Simulation summary

When Ga2ScAlO6 (P4/mmm) is calculated with PBE, the ΔE_f is -1.5 eV atom⁻¹.
When LaFePS (P4/nmm) is calculated with MACE-MPA-0 (machine-learned potential), the ΔE_f is -1.1 eV atom⁻¹.
When Ge7C (P3m1) is calculated with SCAN (remark: doubtful: it includes the strain energy of another functional's geometry), the ΔE_f is 0.4 eV atom⁻¹.
When zinc blende SiC is calculated with PBEsol+D3(BJ), the ΔE_f is -0.3 eV atom⁻¹. As measured, it has a formation enthalpy of -65.3 kJ/mol (cubic, beta, 298.15 K).
We ran PBE on Hf2GeSiO8 (I-4m2) and found that its ΔE_f is -2.9 eV atom⁻¹.
We ran PBE on K2ZnO2 (Immm) and found that its ΔE_f is -1.3 eV atom⁻¹.
When AlB2PAs2 (P3m1) is calculated with PBEsol, the ΔE_f is -0.1 eV atom⁻¹.
We ran PET-OMat-S (machine-learned potential) on Zr2MoRh3 (R-3m) and found that its ΔE_f is -0.5 eV atom⁻¹.
We ran r2SCAN on CdSnO3 (Pnma) (remark: doubtful: it includes the strain energy of another functional's geometry) and found that its ΔE_f is -1.7 eV atom⁻¹.
When Li2GeO3 (Cmc21) is calculated with PBEsol, the ΔE_f is -2.1 eV atom⁻¹.
When B2 CoAl (Pm-3m) is calculated with LDA (remark: doubtful: it includes the strain energy of another functional's geometry), the ΔE_f is -0.7 eV atom⁻¹. Experimentally, CoAl (Pm-3m) has a formation enthalpy of -26.4 kcal/mol (298 K).
When LiVSe2 (R-3m) is calculated with optB86b-vdW (remark: doubtful: it includes the strain energy of another functional's geometry), the ΔE_f is -0.9 eV atom⁻¹.
We ran PBEsol on ZrTi2PtSi4 (Pm) and found that its ΔE_f is -0.7 eV atom⁻¹.
When TaNiAl (Cmmm) is calculated with MACE-MPA-0 (machine-learned potential) (remark: doubtful: it relaxed to a cell whose proportions differ from the given one's by over 8%), the ΔE_f is -0.3 eV atom⁻¹.
When Ti2P4Se (P-6m2) is calculated with LAK (remark: doubtful: it includes the strain energy of another functional's geometry), the ΔE_f is -0.1 eV atom⁻¹.
We ran r²SCAN+rVV10 on ScPtZn (Cmcm) and found that its ΔE_f is -1.0 eV atom⁻¹.
We ran PBE on Ga5NP2As2 (R3m) and found that its ΔE_f is -0.2 eV atom⁻¹.
We ran PET-OMat-S (machine-learned potential) on Sc2TiS4Cl2 (I4/mmm) and found that its ΔE_f is -1.5 eV atom⁻¹.
When Cd2ZrTiO4S2 (I4mm) is calculated with LDA, the ΔE_f is -2.1 eV atom⁻¹.
When CrFeO3 (R-3) is calculated with PBE+U, the ΔE_f is -2.0 eV atom⁻¹.
When Au2AgSn (Amm2) is calculated with PBEsol, the ΔE_f is -0.1 eV atom⁻¹.
When Pt4SSeTe6 (Pm) is calculated with WC (remark: doubtful: it includes the strain energy of another functional's geometry), the ΔE_f is -0.2 eV atom⁻¹.
When Cd2SSe (Pmc2_1) (ordered, space group Pmc21, 25% unlike pairs) is calculated with SCAN (remark: doubtful: it includes the strain energy of another functional's geometry), the ΔE_f is -0.7 eV atom⁻¹.
We ran SevenNet-l3i5+D3(BJ) (machine-learned potential) on Au3AsSe3 (R3c) and found that its ΔE_f is 0.0 eV atom⁻¹.
When Sr2ZrPbO6 (P4/mmm) is calculated with MACE-MPA-0 (machine-learned potential), the ΔE_f is -2.6 eV atom⁻¹.
When SbB3N4 (P-6m2) is calculated with rev-vdW-DF2, the ΔE_f is 1.1 eV atom⁻¹.
We ran PET-OMat-S (machine-learned potential) on YLuSc8Ga2N12 (C2/m) and found that its ΔE_f is -1.6 eV atom⁻¹.
When YSc2InN4 (P2/m) is calculated with PBEsol, the ΔE_f is -1.7 eV atom⁻¹.
When TaTi3Si4 (Pmmm) is calculated with PBE, the ΔE_f is -0.5 eV atom⁻¹.
When SnPbSi (P3m1) is calculated with r2SCAN, the ΔE_f is 0.2 eV atom⁻¹.
When Co2Pd2GeSi3 (Pm) is calculated with PBEsol, the ΔE_f is -0.6 eV atom⁻¹.
When Gd2FeC4 (Ibam) is calculated with PBE+U, the ΔE_f is -0.2 eV atom⁻¹.